compound, system, theory, result
"reaction intermediate of ScBr3 + AlI3 → ScBr2I + AlBrI2 (ligand exchange, gas phase)", "singlet, with both the old and the new bonds", ωB97X-D3(BJ), r_Sc–Br (bond cleaved in the reaction) 2.58 Å; bond order (Mayer) of the Sc–Br bond broken on going from reactants to products 0.66; r_Al–I (bond cleaved in the reaction) 2.60 Å; bond order (Mayer) of the Al–I bond broken on going from reactants to products 0.69; Sc–I distance (bond formed in the reaction) 2.76 Å; scandium-iodine bond order from Mayer analysis for the bond that the reaction forms 0.74
homogeneous gas-phase protolytic reaction between ScBr3 and HCl producing ScBr2Cl and HBr, -, ωB97X-D3(BJ), distance between the Sc and Br atoms of the reacting bond in the first reactant 2.41 Å; Mayer bond order of the first reactant's reacting scandium–bromine bond 1.12; net charge on the Sc atom in reactant 1 by Hirshfeld partitioning 0.59 e; d(H–Cl) of the reacting bond in the second reactant 1.28 Å; Mayer's bond order for the reacting hydrogen-chlorine bond in the second-listed reactant 0.99
ScBr3···N2H4 precursor complex on the gas-phase protolysis pathway to Sc(NH2NH)Br2 + HBr, singlet, ωB97X-D3(BJ), r_Sc–Br (bond cleaved in the reaction) 2.47 Å; bond order (Mayer) of the Sc–Br bond broken on going from reactants to products 0.96; r_H–N (bond cleaved in the reaction) 1.02 Å; bond order (Mayer) of the H–N bond broken on going from reactants to products 0.94; Sc–N distance (bond formed in the reaction) 2.25 Å; scandium-nitrogen bond order from Mayer analysis for the bond that the reaction forms 0.66
homogeneous gas reaction in which ScBr3 and AlH3 swap ligands to yield ScHBr2 and AlH2Br, -, ωB97X-D3(BJ), distance between the Sc and Br atoms of the reacting bond in the first reactant 2.41 Å; Mayer bond order of the first reactant's reacting scandium–bromine bond 1.12; net charge on the Sc atom in reactant 1 by Hirshfeld partitioning 0.59 e; d(Al–H) of the reacting bond in the second reactant 1.59 Å; Mayer's bond order for the reacting aluminum-hydrogen bond in the second-listed reactant 0.95; Hirshfeld charge of the aluminum atom in the second reactant 0.49 e
product adduct in the gas-phase ligand-exchange reaction of ScBr3 with AlI3 to give ScBr2I and AlBrI2, singlet, ωB97X-D3(BJ), r_Sc–Br (bond cleaved in the reaction) 2.58 Å; bond order (Mayer) of the Sc–Br bond broken on going from reactants to products 0.67; r_Al–I (bond cleaved in the reaction) 4.83 Å; bond order (Mayer) of the Al–I bond broken on going from reactants to products 0.00; Sc–I distance (bond formed in the reaction) 2.59 Å; scandium-iodine bond order from Mayer analysis for the bond that the reaction forms 1.23
gaseous ScBr3, -, PBE0-D3(BJ), d_Sc-Br (central atom-ligand bond) 2.417 Å; intrinsic atomic orbital (IAO) charge of the central Sc atom 1.23 e; Bader charge of the central Sc atom 1.93 e
transition state for the abstraction channel leading to ScBr2 + SiH3Br in the gas-phase reaction of ScBr3 with SiH3, doublet path, ωB97X-D3(BJ), breaking Sc–Br bond length 2.62 Å; order of the breaking scandium-bromine bond from Mayer analysis 0.58; forming Si–Br bond length 2.47 Å; Mayer's bond order for the nascent silicon-bromine bond 0.66
product adduct in the gas-phase ligand-exchange reaction of ScBr3 with AlCl3 to give ScBr2Cl and AlBrCl2, singlet, ωB97X-D3(BJ), r_Sc–Br (bond cleaved in the reaction) 4.80 Å; bond order (Mayer) of the Sc–Br bond broken on going from reactants to products 0.00; r_Al–Cl (bond cleaved in the reaction) 2.25 Å; bond order (Mayer) of the Al–Cl bond broken on going from reactants to products 0.70; Sc–Cl distance (bond formed in the reaction) 2.45 Å; scandium-chlorine bond order from Mayer analysis for the bond that the reaction forms 0.61